Calculated properties

We ran DFT-r2SCAN on Zn₂Pd₅Mg (100) in I4/mmm (4.1 Å thick layer) and found that its avg. NN distance rNN is 2.578 Å, its distance between the top and bottom atomic planes of the slab is 2.431 Å and its smallest interatomic separation is 2.535 Å.
We ran DFT-PBEsol on the neutral tellurium vacancy in LaCsTe₂ in P6₃/mmc (32-atom host supercell, chemical potentials taken from the elemental phases) and found that its formation energy is 3.83 eV.
We ran DFT-PBEsol on Sc3MnS4 in Pm-3m and found that its net magnetization is 0.52 μB/atom.
When ThCs₂I₆ in Fm-3m is calculated with PET-OMat-S (machine-learned potential), the E_f is -1.58 eV atom⁻¹.
We ran DFT-HSE06 on Al₇Cd₂GeAs₈S₂ in R3m (intermediate pair) and found that its theoretical HOMO-LUMO energy gap ΔEHL is 0.000 eV.
When NiTi₂ (100) in I4/mmm (13.4 Å thick layer) is calculated with DFT-PBEsol, the work function φ is 3.73 eV.
We ran SevenNet-l3i5 (machine-learned potential) on Ba2ZnAgPb2 in C2/m and found that its E_f is -0.45 eV atom⁻¹.
When AlCoTi₂ (11-20) in R3m (5.7 Å thick layer) is calculated with DFT-PBEsol, the avg. NN distance rNN is 2.392 Å, the distance between the top and bottom atomic planes of the slab is 4.466 Å and the smallest interatomic separation is 2.221 Å.
When niobium on the molybdenum site (site 1 of 3) in ordered W₀.₁₂₅Mo₀.₈₇₅ in R-3m (1/28 substitution) is calculated with AM05 (remark: doubtful: it includes the strain energy of another functional's geometry), the substitutional energy is -0.39 eV.
We ran DFT-HSE06 on platinum on the zinc site (site 1 of 3) in 6H-ZnS in P6₃mc (16.7% Pt doping) (remark: doubtful: the run may have ended in a false, metastable or unconverged electronic or spin state) and found that its theoretical HOMO-LUMO energy gap ΔEHL is 0.000 eV.
We ran BEEF-vdW on a neutral Sn vacancy in CdSnS2 in P4/mmm (32-atom cell, from the pure elements) (remark: doubtful: it includes the strain energy of another functional's geometry) and found that its formation energy is 0.19 eV.
When neutral tungsten on the molybdenum site in MoW₂N₃ in P-6m2 (cell size N_atoms = 24) is calculated with DFT-PBEsol, the density of states within about 0.4 eV of the Fermi energy is 0.477 states/eV per atom.
When SnCdAsSb (010) in Cc (13.4 Å thick layer) is calculated with HLE16, the E_vac − E_VBM is 5.98 eV.
We ran DFT-r2SCAN on Mg2AgAuO4 in Cmmm and found that its θD^el is 410.3 K.
We ran DFT-r2SCAN on PbIn₂CaBr₆ in R3 and found that its a-axis length is 8.030 Å, its unit-cell parameter c is 19.85 Å, its ρ is 4.298 g/cm^3, its avg. NN distance rNN is 2.991 Å and its In–neighbour distance averaged over the 6 closest atoms is 3.343 Å.
We ran vdW-DF-cx on La2Cu3Si in P63/mmc and found that its density of states within about 0.4 eV of the Fermi energy is 0.452 states/eV per atom.
We ran LDA+U on the neutral oxygen vacancy (site 2 of 5) in CrMgO₄ in C2/m (cell size N_atoms = 24) and found that its net spin magnetisation per cell is 1.998 Bohr magnetons and its maximum site-projected spin moment is 2.046 Bohr magnetons.
We ran DFT-PBEsol on NiPdCaP₂ (100) in I-4m2 (4.0 Å thick layer) and found that its density of states within about 0.2 eV of the Fermi energy is 0.299 states/eV per atom.
We ran MVS on a neutral La-on-Rh antisite in La4Rh in I41/amd (30-atom cell) and found that its density of states within about 0.4 eV of the Fermi energy is 1.155 states/eV per atom.
When Ag substituting for Zn in ZnInGa3 in P1 (1 in 5) is calculated with r²SCAN+SOC, the density of states within about 0.4 eV of the Fermi energy is 0.322 states/eV per atom.
We ran mBEEF on the neutral aluminum vacancy (site 1 of 3) in Al₃GaIn₂As₆ in P3m1 (cell size N_atoms = 36) (remark: doubtful) and found that its net spin magnetisation per cell is 0.333 Bohr magnetons and its maximum site-projected spin moment is 0.037 Bohr magnetons.
When Au substituting for Ag in AgCuZnGeTe4 in I-4 (1 in 4) is calculated with DFT-HSE06, the substitutional energy is 0.23 eV.
We ran DFT-PBEsol on InPt₂Ba in P6₃/mmc and found that its average volume per atom is 25.2 Å³/atom.
We ran PET-MAD-S 1.6 (machine-learned potential) on the (010) surface of NbCoAs in Pnma (5.6 Å film) and found that its E_surf is 2.18 J/m².